Q: What does LAK on r2SCAN geometries give for an O atom (bonded to 3 Ga; 2.88 Å from the defect) at interstitial H (charge -1; as H on metal; nearest metals Ga at 1.6 Å, Ga at 3.3 Å, Ga at 3.4 Å, Ga at 3.5 Å and Ga at 3.5 Å) in amorphous Ga-Zn oxide (Ga:Zn = 2:1) (remark: such values missed their lab check; a learned potential made the glass; usually not the lowest form at this charge)?
A: The nuclear quadrupole coupling constant C_Q of ¹⁷O is 5.08 MHz.

Q: What does transition-state theory with Eckart tunneling on PW6B95-D3(BJ)//ωB97X-D3(BJ) (ωB97X-V for some structures) give for the vapor-phase reaction of Ni(CH2CHCH2)2 with SiH3N(CH3)2 to form Ni(CH2CHCH2)(N(CH3)2) and SiH3CH2CHCH2 (remark: not checked against measurements; another path may be far faster)?
A: The log10 k at 100 °C (high-pressure limit, k in cm³ molecule⁻¹ s⁻¹) is -33.7, the log10 k at 200 °C (high-pressure limit, k in cm³ molecule⁻¹ s⁻¹) is -30.1, the log10 k at 300 °C (high-pressure limit, k in cm³ molecule⁻¹ s⁻¹) is -27.7 and the log10 k at 400 °C (high-pressure limit, k in cm³ molecule⁻¹ s⁻¹) is -25.9.

Q: What does harmonic transition-state theory on rev-vdW-DF2 give for the reaction HCOOH* → CHOH* + O* on Ru(10-15) precovered with 1.8 PhEt per nm² (1.69 nm² cell, PhEt: ethylbenzene) (remark: this method missed its lab check on clean surfaces' barriers)?
A: The log₁₀(k_−1/s⁻¹), reverse step, per site with θ = 1 for each reacting adsorbate, T = 300 °C is -0.6.

Q: What does harmonic transition-state theory on RPBE//rev-vdW-DF2 give for the reaction Pt(CH2CHCH2)2* → Pt(CH2CHCH2)* + CH2CHCH2* on Si-terminated PtSi(011) (axes b < a < c) precovered with 5.7 I per nm² (1.58 nm² cell) (remark: the layer rearranges into a higher form than its reference, and a lower one may exist; may be too fast, as any rise to the separated fragments isn't counted)?
A: The base-10 logarithm of the reaction probability per incident gas molecule at 300 °C, if not blocked by the layer is -30.2.

Q: What does DFT-LDA give for a bilayer of MoSSe (Se-Mo-S from the bottom) on MoSSe (S-Mo-Se from the bottom) sliding from AbA BcB to AbA CaC stacking (at +4% biaxial strain, sites lettered from the bottom, anions in capitals) (remark: not checked against measurements)?
A: The unit-cell parameter frozen at the single-layer value for the imposed strain is 3.309 Å, the Δ(V_vac,top − V_vac,bottom) is 143.6 mV, the switchable P_2D (half the absolute change in vertical dipole per area) is 0.636 pC/m, the sliding barrier ΔE is 22.20 meV per unit cell, the area-normalised energy barrier to interlayer sliding is 2.341 meV/Å² and the maximum lateral force per unit area during interlayer sliding is 629 MPa.

Q: What does HSE06 on r2SCAN geometries give for the recoil ejection of B from the surface of freestanding 1L h-BN (kick along the outward normal to the B atom, which has 3 B-N bonds to the surface and is outermost, 4.06 nm² cell at 0 K) (remark: not checked against measurements)?
A: The neutral B removal energy at frozen geometry is 17.37 eV.

Q: What does ωB97M-V//ωB97X-D3(BJ) give for the gas-phase oxidative addition Rh(C2H4)2(acac) + PH3 → RhH(C2H4)2(acac)(PH2), acac = pentane-2,4-dionate (acac: acetylacetonate) (remark: this method missed its lab check on activation energies)?
A: The enthalpy of activation at 298 K (singlet pathway, from separated reactants) is 55.6 kJ mol⁻¹.

Q: What does HSE06 hybrid DFT give for aluminum at an interstitial site in alpha-Ga2O3 (charge +3)?
A: The on-site IFC of Al (softest axis) is 19.7 eV/Å², the intermediate principal on-site spring constant k_mid of aluminum is 19.7 eV/Å² and the on-site spring constant k_max of aluminum in the direction of greatest stiffness is 33.5 eV/Å².

Task: estimate the transition-state theory on HSE06-D3(BJ)//r2SCAN+rVV10 with a ωB97M-V cluster correction result for the reaction O-H* + GeCl4 + NH3 → O-GeCl3* + NH3·HCl (first ligand exchange) on OH-terminated α-cristobalite SiO2(101) with 4.9 OH nm⁻² as single silanols (1.63 nm² cell) (remark: r2SCAN+rVV10 missed its lab check on barriers; the products lie above the transition state).
Answer: log10 k for the surface reaction of the adsorbed reactant (k in s⁻¹, 100 °C) 8.9, log10 k for the surface reaction of the adsorbed reactant (k in s⁻¹, 200 °C) 9.3, log10 k for the surface reaction of the adsorbed reactant (k in s⁻¹, 300 °C) 9.6 and log10 k for the surface reaction of the adsorbed reactant (k in s⁻¹, 400 °C) 9.7

Q: What does LAK on r2SCAN geometries give for an O atom (bonded to 2 In and 1 Ga; 3.14 Å from the defect) at an O vacancy holding two H (charge 0; as two H on metals; the missing O was bonded to 3 In and 1 Ga; nearest metals In at 1.9 Å, In at 2.1 Å, Ga at 2.4 Å, In at 2.5 Å and In at 3.9 Å) in a-In-Ga-O (cation ratio In:Ga = 1:1) (remark: such values missed their lab check; a learned potential made the glass)?
A: The nuclear quadrupole coupling constant C_Q of ¹⁷O is 4.52 MHz.

Q: What does PBEsol on HSE06 geometries give for a complex of indium at the hafnium position and zirconium at the hafnium position in baddeleyite-type HfO2 (charge 0, spin 1/2, about C1 symmetry, nucleus: In with 7 O at 2.09 to 2.49 Å, part of the defect, 2.49 Å from the atom with the most spin) (remark: the isotropic part lacks core polarization)?
A: The indium-115 isotropic HFC constant is -73.5 MHz and the ¹¹⁵In dipolar hyperfine coupling T (A∥ = A_iso + 2T) is 2.61 MHz.

Q: What does harmonic transition-state theory on rev-vdW-DF2 give for the reaction Cu(P(CH3)3)(Cp)* → Cu(Cp)* + P(CH3)3* on Al-terminated θ-CuAl2(001) precovered with 21.9 Cu per nm² (1.83 nm² cell) (remark: this method missed its lab check on clean surfaces' barriers; an adsorbate's ring lies on the surface, and has nearly left its metal; it may split as it lands; the layer has a lower arrangement that the search missed; the layer is metastable; may be too fast, as any rise to the separated fragments isn't counted)?
A: The log10 k_fwd (s⁻¹) at 200 °C is 10.4, the log10 k_fwd (s⁻¹) at 300 °C is 10.7 and the log10 k_fwd (s⁻¹) at 400 °C is 10.9.

Task: estimate the PBEsol on HSE06 geometries result for technetium at the aluminum position in wurtzite AlN (charge -2, spin 2, about Cs symmetry, nucleus: Al with 4 N at 1.82 to 1.91 Å, 3.33 Å from the atom with the most spin, mean of 2 alike).
Answer: ²⁷Al quadrupolar coupling constant -5.14 MHz and Voronoi spin population of the atom 0.013 electrons

Q: What does r2SCAN ΔSCF on HSE06 geometries give for an O atom (bonded to 2 Si at 1.61 to 1.62 Å with an angle of 126°; 2.0 Å from the defect's centre; 5.3 Å into the amorphous SiO2 from the interface) at a Si dangling bond (backed by three O) with added F (charge 0; 4.6 Å into the amorphous SiO2 from the interface) in a stack of SiO2 on Si(110) (remark: atoms' shifts narrowly missed their lab check; one small model of the interface)?
A: The ΔE_B(O 1s) relative to the same atom in the defect-free system is 0.29 eV.

Task: estimate the rev-vdW-DF2 result for the reaction CO* → C* + O* on Al-terminated γ-TiAl(110) precovered with 13.9 N per nm² (1.37 nm² cell) (remark: not checked against measurements; the surface itself rearranges; the layer rearranges into a higher form than its reference, and a lower one may exist; the layer rearranges into a lower form than its reference; an adsorbed state may be short-lived; the layer has a lower arrangement that the search missed; may include a further rebuilding of the surface).
Answer: ΔE of reaction with adsorbates at infinite separation -2.06 eV

Q: What does ωB97M-V/SMD//B3LYP-D4 give for the second reaction intermediate of W-O bond breaking in the wet etching of WO3 by aqueous HF2⁻ (cluster model WO2(OH)-OWO2OH) (4 further explicit waters, etchant at 1 mol/L, a path on which the metal first binds the new group; at this point: with the bond whole and a new group other than water on the metal)?
A: The Wiberg bond order between the central W and the leaving O is 0.79, the IAO charge on the central W atom is 2.12 e and the IAO charge q(O) of the leaving atom is -0.82 e.